First-principles data

Compound  Space group  Case  experimental value  Theory  Result
chalcopyrite-type zinc silicon phosphide  -  -  formation enthalpy -123.9 kJ/mol  PET-OMat-S (machine-learned potential)  formation energy from the elements -0.33 eV atom⁻¹
trigonal MnFeTe2  P-3m1  -  -  PBEsol  unit-cell parameter a 4.070 angstrom; lattice parameter c 5.213 angstrom; crystallographic density Dx 8.127 g/cm^3; ⟨dNN⟩ 2.617 angstrom; minimum interatomic distance 2.606 angstrom
tetragonal Cs2CdPbBr6  P4/mmm  -  -  HSE06@PBE  calculated energy gap 2.01 eV
tetragonal potassium iron(II) fluoride  I4/mcm  neutral O_i defect, 30-atom host supercell  -  HSE06  net spin magnetization integrated over the cell 26 μB; maximum site-projected spin moment 3.798 μB